Calculated properties

When the reaction Ru(C2H5)Cp(CO)2* → Ru(C2H5)Cp(CO)* + CO* on Ru(10-11) is calculated with harmonic transition-state theory on r2SCAN+rVV10//rev-vdW-DF2 (remark: the same calculation in rev-vdW-DF2 missed its lab check on barriers; the saddle is mainly another motion than the bond's breaking), the log10 kf(200 °C) in s⁻¹ is 10.8, the log10 kf(300 °C) in s⁻¹ is 11.1, the log10 kf(400 °C) in s⁻¹ is 11.4 and the log₁₀ of the surface reaction probability per collision from the gas phase at 300 °C is 0.0.
When the reactant complex (RC) for MoOCl4 + Si(NH2)(OSiH3)3 → MoO(NHSi(OSiH3)3)Cl3 + HCl in the gas phase (singlet; second reactant: a molecular model of an amino group on oxide; surface modeled: silicon oxynitride) is calculated with ωB97X-D3(BJ), the H–Cl distance (bond formed in the reaction) is 2.77 Å and the Mayer bond order for the hydrogen–chlorine bond established in the course of the reaction is 0.00.